DFT results

formula & case & theory & remark & isotropic ¹¹⁵In hyperfine coupling [MHz] & principal ¹¹⁵In hyperfine value (smallest in size) [MHz] & principal ¹¹⁵In hyperfine value (middle in size) [MHz] & principal ¹¹⁵In hyperfine value (largest in size) [MHz] \\
\hline
amorphous InGaZnO$_4$ generated with a cooling rate of 270 K/ps & In atom (neighbours O at 2.03, 2.18, 2.19, 2.20, 2.23 and 2.28 Å; nearest metal Ga at 3.11 Å; 4.41 Å from the defect) at an O vacancy holding one H (charge 0; as H on metal; the missing O was bonded to 2 In and 1 Ga; nearest metals In at 2.0 Å, Zn at 2.2 Å, Zn at 2.6 Å, Zn at 2.7 Å and Ga at 2.9 Å) & r2SCAN meta-GGA & not checked against measurements; a learned potential made the glass; it may ionize in a larger cell; this method's Ga and In couplings were 30 to 70% too small in two measured radicals; the isotropic part lacks core polarization & 119 & 116 & 116 & 124 \\